First-principles data

With DFT (r2SCAN), we obtain for MnPd2Co in I4/mmm a total magnetic moment per atom of 1.62 μ_B/atom.
Calculations on Al2Au2S3Te in C2 with DFT (PBEsol) yield a ΔE_f of -0.51 eV atom⁻¹.
Calculations on Pt4W in I4/m with SevenNet-l3i5 (machine-learned potential) yield a lowest zone-center optical phonon frequency (negative if imaginary) of 87.51 cm^-1.
With MN15-L, we obtain for CoRuMoNb in F-43m a total magnetic moment per atom of 0.86 μ_B/atom.
With PBEsol+DMFT, we obtain for RuAu3Al4 in P4/mmm a maximum PM-phase persistent d-shell moment of 0.189 μB, a maximum equal-time d-shell moment of 1.375 μB and a m*/m_band of 1.127.
With DFT (PBEsol), we obtain for Bi2CuK4Rb in R-3m a m_e* of 0.13 m0.
With DFT (r2SCAN), we obtain for beta-tin monosulfide in Cmcm (+2% equibiaxial strain in (010), other strain components zero) a mean nearest-neighbour (NN) spacing of 2.556 angstrom, a shortest Sn–neighbor distance in the first coordination shell of 2.556 angstrom and a distance from Sn to its farthest first-shell neighbor of 2.960 angstrom.
Calculations on Cu2Ba2PAs in P-6m2 ((10-10) biaxial strain, ε = -1.5%) with PET-OMAD-S (machine-learned potential) yield a strain energy of 3.983 meV atom⁻¹ and an average of the two in-plane principal stresses (tension taken as positive) of -1.814 GPa.
Calculations on C9H7N3OTe in P-1 with rVV10 yield a lowest zone-center optical phonon frequency (negative if imaginary) of 43.64 cm^-1.
With MACE-MPA-0 (machine-learned potential), we obtain for Sn2Pb4STe5 in P3m1 (remark: without LO-TO splitting) a top zone-centre optical mode of 182 cm^-1.
With DD-r²SCANH, we obtain for BaPb2Te3 in P-3m1 (-0.5% biaxial strain in the (0001) plane) an energy at which optical absorption first reaches 10 per micrometre of 2.397 eV, a 589 nm reflectivity of 38.91 %, a n(589 nm) of 4.315, an extinction coefficient at 589 nm of 0.073, a n(193 nm) of 0.912 and an extinction coefficient at 193 nm of 1.218.
Calculations on Pt8WNb3 in Immm with SevenNet-l3i5 (machine-learned potential) yield a K_0 of 236 GPa.
With DFT (PBEsol), we obtain for CaLi2Ga in Fm-3m a cell volume per atom of 19.3 Å^3/atom.
With DFT (r2SCAN), we obtain for InSH in P-6m2 (lattice parameters set to ScSH values) a calculated energy gap of 0.00 eV.
Calculations on La8IrRuZn6 in Cmmm (at 1 GPa) with DFT (r2SCAN) yield a cell volume per atom of 24.9 Å^3/atom.
Calculations on Ta3B4 in Immm with MS-PBEl yield a DOS near E_F (about ±0.2 eV) of 0.262 states/eV per atom.
With PET-OMAD-S (machine-learned potential), we obtain for Ir2GeB2 in I4/mmm a cell volume per atom of 11.5 Å^3/atom.
With DFT (r2SCAN), we obtain for Fe3Pt2Mn3 in R-3m (remark: not the ground state) a DOS near E_F (about ±0.2 eV) of 0.476 states/eV per atom, a near-E_F spin polarization of -46.47 % and a maximum site-projected spin moment of 3.669 μB.
Calculations on HfZn2SiO6 in R3 with SevenNet-0 (machine-learned potential) yield a ΔE_f of -2.36 eV atom⁻¹.
Calculations on SnSiO4 in P312 ((0001) biaxial strain, ε = +1.5%) with CHGNet 0.3.0 (machine-learned potential) yield a strain energy of 3.484 meV atom⁻¹ and an average of the two in-plane principal stresses (tension taken as positive) of 1.989 GPa.
Calculations on Ti2Bi in I4/mmm with TM yield a DOS near E_F (about ±0.2 eV) of 1.173 states/eV per atom.
Calculations on CrLaC2 in Amm2 (pressurized to 8 GPa) with BLYP yield a DOS near E_F (about ±0.2 eV) of 0.375 states/eV per atom, an average band velocity magnitude at E_F of 2.322 10⁵ m/s, a near-E_F spin polarization of 0.31 % and a maximum site-projected spin moment of 1.323 μB.
Calculations on Y2C3N6 in C2/m with vdW-DF3-opt1 (remark: doubtful: it includes the strain energy of another functional's geometry) yield a ΔE_f of -0.95 eV atom⁻¹.
Calculations on C4H3BrN2 in P21/c (pressurized to 2 GPa) with HLE17 yield a calculated energy gap of 3.65 eV.
With DD-r²SCANH, we obtain for SrCaGeO4 in Cmcm a calculated smallest direct gap of 5.856 eV.
With DFT (r2SCAN), we obtain for RuSr2BaSb2O6 in P3m1 a DOS near E_F (about ±0.4 eV) of 0.301 states/eV per atom.
With DFT (PBEsol), we obtain for Zr6Ge2N in P-31m a lowest zone-center optical phonon frequency (negative if imaginary) of 44.00 cm^-1.
With hybrid DFT (HSE06), we obtain for Ni4PtCoW6 in Amm2 ((100) biaxial strain, ε = -1.5%) a cell volume per atom of 13.0 Å^3/atom.
With LDA (VWN), we obtain for Cu7Fe in Fm-3m (remark: not the ground state) a total magnetic moment per atom of 0.30 μ_B/atom.
With r²SCAN+D3(BJ), we obtain for C16H22Br6F2Sb2Sn in P-1 a Voigt–Reuss–Hill shear modulus of 3.98 GPa, an E_Hill of 10.42 GPa and a Poisson's ratio (Voigt–Reuss–Hill average) of 0.309.
Calculations on Au3RhTiHf in P4mm with SCAN yield a DOS near E_F (about ±0.2 eV) of 0.565 states/eV per atom.
Calculations on Pb3Ge7 in I-4m2 with DFT (r2SCAN) yield a ΔE_f of 0.16 eV atom⁻¹.